Formula, Case, Functional, Result
"first transition state in the aqueous cleavage of the Si-H bond of SiH-H on an edge of a ten-atom cage cut from silicon and capped with H, as on a (100) face (a cluster model of silicon) by OH⁻", "3 further explicit waters, etchant at 1 mol/L, associative path; at this point: Si-O forms", ωB97M-V/SMD//B3LYP-D4, Si-H Wiberg bond order (bond to the leaving group) 0.84; intrinsic atomic orbital charge on the central Si 0.33 e; intrinsic atomic orbital charge on the leaving H -0.22 e; Si-O Wiberg bond order (forming bond) 0.16
first transition state in the aqueous cleavage of the Si-H bond of SiH(GeH3)2-H (a cluster model of SiGe) by F⁻, "3 further explicit waters, etchant at 1 mol/L, associative path; at this point: Si-F forms", ωB97M-V/SMD//B3LYP-D4, Si-H Wiberg bond order (bond to the leaving group) 0.93; intrinsic atomic orbital charge on the central Si 0.48 e; intrinsic atomic orbital charge on the leaving H -0.15 e; Si-F Wiberg bond order (forming bond) 0.18
first transition state in the aqueous cleavage of the Si-H bond of Si(OSiH3)3-H (a cluster model of silicon's native oxide) by two HF, "3 further explicit waters, etchant at 1 mol/L, its parts already together, associative path; at this point: Si-F forms and 2 H transfers", ωB97M-V/SMD//B3LYP-D4, Si-H Wiberg bond order (bond to the leaving group) 0.84; intrinsic atomic orbital charge on the central Si 1.64 e; intrinsic atomic orbital charge on the leaving H -0.21 e; Si-F Wiberg bond order (forming bond) 0.22
first intermediate in the aqueous cleavage of the Si-H bond of SiH(GeH3)F-H (a cluster model of SiGe) by OH⁻, "3 further explicit waters, etchant at 1 mol/L, associative path; at this point: adduct", ωB97M-V/SMD//B3LYP-D4, Si-H Wiberg bond order (bond to the leaving group) 0.89; intrinsic atomic orbital charge on the central Si 0.96 e; intrinsic atomic orbital charge on the leaving H -0.20 e; Si-O Wiberg bond order (new bond) 0.52
intermediate in the aqueous oxidation of the Si-H bond of Si(SiH3)F2-H (a cluster model of silicon) by H2O2, "3 further explicit waters, etchant at 1 mol/L, multistep oxidation; at this point: adduct", ωB97M-V/SMD//B3LYP-D4, Si-H Wiberg bond order (bond to the leaving group) 0.86; intrinsic atomic orbital charge on the central Si 1.32 e; intrinsic atomic orbital charge on the leaving H -0.21 e; Si-O Wiberg bond order (new bond) 0.48
first intermediate in the aqueous cleavage of the Si-H bond of SiF3-H by HF, "3 further explicit waters, etchant at 1 mol/L, associative path; at this point: adduct", ωB97M-V/SMD//B3LYP-D4, Si-H Wiberg bond order (bond to the leaving group) 0.83; intrinsic atomic orbital charge on the central Si 1.81 e; intrinsic atomic orbital charge on the leaving H -0.24 e
intermediate in the aqueous cleavage of the Si-H bond of Si(OH)2F-H by water, "3 further explicit waters, in pure water, associative path; at this point: adduct", ωB97M-V/SMD//B3LYP-D4, Si-H Wiberg bond order (bond to the leaving group) 0.82; intrinsic atomic orbital charge on the central Si 1.68 e; intrinsic atomic orbital charge on the leaving H -0.26 e
second transition state in the aqueous cleavage of the Si-H bond of Si(SiH3)2F-H (a cluster model of silicon) by OH⁻, "3 further explicit waters, etchant at 1 mol/L, associative path; at this point: Si-H breaks and 2 H transfers", ωB97M-V/SMD//B3LYP-D4, Si-H Wiberg bond order (bond to the leaving group) 0.19; intrinsic atomic orbital charge on the central Si 1.05 e; intrinsic atomic orbital charge on the leaving H -0.30 e
the intermediate in the aqueous cleavage of the Si-H bond of Si(SiH3)3-H (a cluster model of silicon) by water (helped by F⁻), "3 further explicit waters, etchant at 1 mol/L, associative path; at this point: adduct", ωB97M-V/SMD//B3LYP-D4, Si-H Wiberg bond order (bond to the leaving group) 0.64; intrinsic atomic orbital charge on the central Si 0.26 e; intrinsic atomic orbital charge on the leaving H -0.29 e; Si-O Wiberg bond order (new bond) 0.33